Computed values

Within HSE06 hybrid DFT, a sulfur–sodium defect pair (S_{O}–Na_{i}) in alpha-quartz SiO2 (space group P3221, no. 154) (spin-1/2 center with charge 0 and roughly C1 symmetry) is found to have a total net spin on sodium atoms of 0.00 electrons, a total net spin on oxygen atoms of 0.34 electrons, a total net spin on sulfur atoms of 0.03 electrons and a total net spin on silicon atoms of 0.63 electrons.